DFT results

GGA-PBEsol gives orthorhombic CrMo2Ru6Si3 (Immm) a density of 9.774 g/cm³, a mean distance to the nearest neighbour of 2.522 Å, a lattice constant a of 4.254 Å, a lattice constant b of 5.788 Å, a lattice constant c of 12.90 Å and a mean distance from the Ru site to its 14 nearest neighbours of 2.755 Å.
HSE12s predicts that rhombohedral Zn5S3SeTe (R3m) (under biaxial strain of +3% in the (10-10) plane, other dimensions fixed) has a computed smallest direct gap of 0.883 eV, an energy relative to the unstrained cell of 18.37 meV/atom and a mean in-plane stress, positive in tension of 4.115 GPa.